Simulation summary

Task: estimate the PET-OMat-S (machine-learned potential) result for Al<sub>5</sub>N<sub>2</sub>PAs<sub>2</sub> [Cm] (remark: without LO-TO splitting).
Answer: highest Γ-point phonon frequency 614 cm⁻¹

Q: What does GAM give for InGa<sub>3</sub>PSb<sub>3</sub> [P3m1] (-1% uniaxial strain along [0001]) (remark: without LO-TO splitting)?
A: The highest Γ-point phonon frequency is 322 cm⁻¹.

Q: What does PET-OMat-S (machine-learned potential) give for SiSn [Cm] (at 3 GPa) (remark: without LO-TO splitting)?
A: The highest Γ-point phonon frequency is 464 cm⁻¹.

Q: What does DFT (r2SCAN) give for LiFe2SiP [I4mm] (remark: without LO-TO splitting)?
A: The highest Γ-point phonon frequency is 456 cm⁻¹.

Q: What does DFT (PBEsol) give for La<sub>2</sub>PdGe [Amm2] (remark: without LO-TO splitting)?
A: The highest Γ-point phonon frequency is 160 cm⁻¹.

Task: estimate the PET-OMat-S (machine-learned potential) result for BiGaSO<sub>6</sub> [P312] (remark: without LO-TO splitting).
Answer: highest Γ-point phonon frequency 715 cm⁻¹

Q: What does DFT (PBEsol) give for Mg<sub>4</sub>ZnO<sub>5</sub> [Immm] (at 4 GPa) (remark: without LO-TO splitting)?
A: The highest Γ-point phonon frequency is 624 cm⁻¹.

Q: What does rVV10 give for PdSnTe<sub>4</sub> [C2/m] (remark: without LO-TO splitting)?
A: The highest Γ-point phonon frequency is 170 cm⁻¹.

Q: What does DFT (PBEsol) give for Cu<sub>3</sub>As (tricopper arsenide) [Pm-3m] (remark: without LO-TO splitting)?
A: The highest Γ-point phonon frequency is 344 cm⁻¹.

Task: estimate the hybrid DFT (HSE06) result for MnFe2Si [Fm-3m] (+1.5% uniaxial strain along [001]) (remark: doubtful; without LO-TO splitting).
Answer: highest Γ-point phonon frequency 439 cm⁻¹

Task: estimate the DFT (PBEsol) result for MoMnIrNi [Pmmm] (remark: doubtful; without LO-TO splitting).
Answer: highest Γ-point phonon frequency 246 cm⁻¹

Q: What does DFT (PBEsol) give for Ga<sub>3</sub>AlPSb<sub>3</sub> [Cm] (remark: without LO-TO splitting)?
A: The highest Γ-point phonon frequency is 386 cm⁻¹.

Task: estimate the DFT (r2SCAN) result for CaMn<sub>2</sub>As<sub>2</sub> [P-3m1] (+3% biaxial strain in the (0001) plane) (remark: not the ground state; without LO-TO splitting).
Answer: highest Γ-point phonon frequency 209 cm⁻¹

Q: What does PET-OMat-S (machine-learned potential) give for TaTiWMo [F-43m] (remark: without LO-TO splitting)?
A: The highest Γ-point phonon frequency is 251 cm⁻¹.

Q: What does hybrid DFT (HSE06) give for AuLi4 [I4/mmm] (on the lattice of AuMg4) (remark: doubtful: it relaxed to a cell whose proportions differ from the given one's by over 8%; without LO-TO splitting)?
A: The highest Γ-point phonon frequency is 361 cm⁻¹.

Task: estimate the DFT (r2SCAN) result for PbSe<sub>2</sub> (lead diselenide) [I4/mcm] (+1.5% uniaxial strain along [100], other dimensions held) (remark: without LO-TO splitting).
Answer: highest Γ-point phonon frequency 268 cm⁻¹